Computed values

Calculations on the surface reaction HF(a) → F(a) + H(a) over Si-terminated Mo$_3$Si(110) precovered by F at 8.9 per nm² (1.35 nm² cell) with rev-vdW-DF2 (remark: the surface itself rearranges) yield a F–H distance in the transition state, breaking bond of 1.22 Å, an imaginary frequency of the transition state (magnitude, rigid slab) of 1178 1/cm, a net Bader charge of the adsorbate at the transition state of -0.43 e and a ZPE correction to E$_a$,fwd of -0.16 eV.